Computed values

With GGA-PBEsol, we obtain for TaGa2Al (I4/mmm) a lowest optical phonon at the zone centre (negative if imaginary) of 118.4 cm⁻¹, a resistivity from phonons at 300 K (in the basal plane) of 42.28 μΩ cm, a resistivity from phonons at 300 K (along c) of 19.23 μΩ cm, an electron-phonon coupling constant λ of 0.140 and an electrons' mean free path at 300 K of 13.77 nm.